Cl-covered Al(100) at a coverage of 12.6 Cl atoms/nm², starting from the clean surface (1.27 nm^2 surface supercell) was studied in r2SCAN+rVV10 (remark: a rebuilt layer, which a real surface needn't reach; from a provisional projection), where its initial-state average ICOHP of the back bonds to Al left unbroken, for surface Al that gains 1 added Cl neighbors equals -1.97 eV and its ⟨ICOHP⟩ of intact Al–Al backbonds, after modification, surface Al with 1 added Cl equals -2.16 eV.